[r²SCAN+rVV10] BaCaNiGa (R3m): formation energy per atom = -0.26 eV/atom
[DFT-r2SCAN] PdTe0.75Sb0.25 (P63/mmc), random alloy: formation energy per atom = -0.37 eV/atom
[DFT-r2SCAN] Ba3IrO5 (Immm): formation energy per atom = -2.27 eV/atom
[DFT-r2SCAN] Zn2SeS (R3m): formation energy per atom = -0.90 eV/atom
[DFT-r2SCAN] Mg₀.₇₅Cu₀.₂₅O (#225), substitutionally disordered alloy: formation energy per atom = -2.36 eV/atom
[DFT-r2SCAN] Ti₃Si₀.₇₁₄Ge₀.₂₈₆C₂ (#194), substitutionally disordered alloy: formation energy per atom = -0.93 eV/atom
[r²SCAN+rVV10] SnS (P4/nmm): formation energy per atom = -0.46 eV/atom; vs measured: SnS (Pnma): formation enthalpy -101.8 kJ/mol (298 K)
[r²SCAN+rVV10] Ag2SnTeS2 (Imm2): formation energy per atom = -0.23 eV/atom